Simulation summary

We ran PBEsol on tetragonal Al₂Ga₂Ce (I4/mmm) and found that its maximum atom-resolved spin moment is 0.588 μ_B. Measurements on Al2Ga2Ce (I4/mmm) find an ordered moment of 1.2 μB (for Ce). We ran PBEsol on Ta substituting for Nb in TiNbCo6 (P4/mmm) (1 in 4) and found that its substitution energy is -0.2 eV. We ran PBE+D3 on an atomically thin sheet of Sb₄SeS₅ (remark: doubtful: it includes the strain energy of another functional's geometry) and found that its ΔE_mix vs. isostructural 2D Sb₂Se₃ and 2D Sb₂S₃ is 16.01 meV/atom. We ran PBEsol on orthorhombic SrBa₅KRb (Amm2) and found that its volume is 62 A^3/atom.